Compound & System & Method & Remark & Lower limit of log10 of the uptake rate on Ru(0001) over that on SiOCH (150 °C) & Upper limit of log10 of the uptake rate on Ru(0001) over that on SiOCH (150 °C) \\
\hline
clean Ru(0001) vs. methylated amorphous SiO$_2$ as a proxy for SiOCH, with Si-CH$_3$ and OH densities of 2.8 and 1.4 nm⁻² & initial uptake of bis(ethylcyclopentadienyl)ruthenium after the inhibitor methoxytrimethylsilane (100 Pa; a layer with a one-molecule gap in each cell wherever it stays), at 10 Pa precursor & transition-state theory on r2SCAN+rVV10 (no better than guessing on published processes) & this method missed its lab check on sticking probabilities; first steps on ideal surfaces, not a film's selectivity; one patch of a glass that a learned potential made; the limits are for a further step that takes 1 s or no time; the slab may have a lower form; this approach missed its lab check on selectivity; uptake on Ru(0001) is rough; uptake on SiOCH may be too high & 18.7 & 22.6 \\